formula & symmetry & case & lab value & method & remark & computed band gap [eV] \\
\hline
GePb$_{2}$Te$_{3}$ & P-3m1 & P = 2 GPa & - & optB88-vdW & - & 0.64 \\
magnesium telluride & R-3m & - & MgTe (phase not stated): band gap 3.49 eV & CAM-B3LYP & - & 5.48 \\
zincblende cadmium oxide & - & P = 9 GPa & CdO (rocksalt, Fm-3m) at ambient pressure: band gap 0.84 eV (300 K, indirect) & TPSSh & - & 0.44 \\
Ta$_{6}$NiPt$_{3}$ & Amm2 & - & - & DFT (PBEsol) & doubtful: it relaxed to a cell whose proportions differ from the given one's by over 8% & 0.00 \\